Computed values

SnNi2La2 [No. 127] by DFT-PBEsol → N(E) within ~0.4 eV of EF 0.725 states/eV per atom
Ga3N2P [No. 119], neutral phosphorus vacancy (VP), 30 atoms per supercell by DFT-PBEsol → N(E) within ~0.4 eV of EF 0.160 states/eV per atom
GaNiSc2 [No. 123], neutral nickel on the gallium site (NiGa), 32 atoms per supercell by DFT (LDA) → N(E) within ~0.4 eV of EF 0.693 states/eV per atom
TiAl3-type InPd3, antimony replacing palladium (SbPd) (site 2 of 2), Sb doping level: 16.7% by DFT-PBEsol → N(E) within ~0.4 eV of EF 0.399 states/eV per atom
Ir3HfCa2 [No. 194], tungsten replacing hafnium (WHf), W doping level: 16.7% by DFT-PBEsol → N(E) within ~0.4 eV of EF 0.650 states/eV per atom
Sn7Ru2La3 [No. 10], aluminum replacing tin (AlSn) (site 2 of 4), site fraction 1/14 by BEEF-vdW → N(E) within ~0.4 eV of EF 0.683 states/eV per atom
Sn2Tl3AlLa3 [No. 8] by optB88-vdW → N(E) within ~0.4 eV of EF 0.376 states/eV per atom
CoPt4 [I4/mmm], Cu substituting for Co, 1 in 5 by DFT-r2SCAN → N(E) within ~0.4 eV of EF 1.067 states/eV per atom, spin polarization near EF -20.97 %, total spin magnetic moment of the cell 14.08 Bohr magnetons, max. atomic spin moment ms 2.249 Bohr magnetons